Simulation summary

Formula & System & Functional & Quadrupole coupling eQVzz/h of ⁷³Ge [MHz] & Net spin on the atom (in its Voronoi cell) [electrons] \\
\hline
argutite (GeO$_{2}$) & vanadium substitutional on Ge, charge 0, spin 1/2, about D2h symmetry, nucleus: Ge with 6 O at 1.87 to 1.91 Å, 3.44 Å from the atom with the most spin, mean of 4 alike & DD-PBE0 on HSE06 geometries & 17.6 & 0.000 \\